[LAK on r²SCAN geometries] glassy Ga2O3, Ga atom (bonded to 4 O and 1 H; to 5 O without the defect; 1.81 Å from the defect) at an O vacancy holding one H (charge +1; as H on metal; the missing O was bonded to 3 Ga; nearest metals Ga at 1.7 Å, Ga at 1.9 Å, Ga at 2.3 Å, Ga at 3.0 Å and Ga at 3.7 Å) (remark: such values missed their lab check; a learned potential made the glass): ⁷¹Ga quadrupolar coupling constant C_Q = -15.2 MHz